TiCu$_{4}$Al (space group Cmmm) by MACE-MPA-0 (machine-learned potential) => shear modulus (Hill average) 55.34 GPa, Young's modulus (Hill average) 147.8 GPa, Poisson's ratio (Hill average) 0.335, longitudinal speed of sound in a polycrystal 5.632 km/s, transverse speed of sound in a polycrystal 2.806 km/s, elastic Debye temperature 399.1 K